Computed values

crystal	system	theory	remark	result
reaction Ni(Me-amd)2* → Ni(CH3NC(CH3)NCH2)(Me-amd)* + H* on Al/Ni-terminated NiAl(110) precovered with 7.3 CH3 per nm²	1.64 nm² cell, Me-amd: N,N'-dimethylacetamidinate	rev-vdW-DF2	this method missed its lab check on clean surfaces' barriers; the barrier may be far too high, as the path may not begin at the reactant's lowest pose; the surface itself rearranges; the layer rearranges into a higher form than its reference, and a lower one may exist	apparent activation energy relative to the gas-phase reactant 0.39 eV
gaseous Zn(O2CH)	name: (formato)zinc	G0W0@ωB97X-D3(BJ)//ωB97X-D3(BJ)	not checked against measurements	electron binding energy of occupied level 13, numbered downward from the highest with degenerate levels taken together 20.4 eV; electron binding energy of occupied level 14, numbered downward from the highest with degenerate levels taken together 30.5 eV; electron binding energy of occupied level 15, numbered downward from the highest with degenerate levels taken together 33.5 eV